Computed values

| Crystal | System | Method | Remark | Hf 4f7/2 BE shift vs. Hf coordinated by 4 N in a free TDMAH molecule [eV] |
|---|---|---|---|---|
| monoclinic HfO₂(1̄11) hydroxylated to 2.3 bridged and 2.3 terminal OH groups/nm² | Hf atom (in C4H11HfN2; bonded to 2 N and C, and to 2 O of the surface) of the adsorbed product of the step O-Hf(NMe2)3* → O-Hf(NMe2)(NMeCH2)* + HNMe2 (earlier: Hf(NMe2)4 binds at O-H and loses NMe2 as HNMe2), θ = 0.76 nm⁻² | PBEsol ΔSCF on r2SCAN+rVV10 geometries | not checked against measurements; the product may have lower forms; less sure for a transition metal in a compound | 0.30 |